Computed values

Within hybrid DFT (HSE06), Ba2In2Si3O10S [Pca21] is found to have a calculated smallest valence-to-conduction band separation at the same k-point of 4.49 eV and a calculated band gap in the presence of spin-orbit coupling of 4.44 eV. As measured, Ba2In2Si3O10S (orthorhombic) has a band gap of 4.64 eV.
LiGaH3 [P2_1/c] was studied in DFT (r2SCAN), where its calculated smallest valence-to-conduction band separation at the same k-point equals 4.16 eV.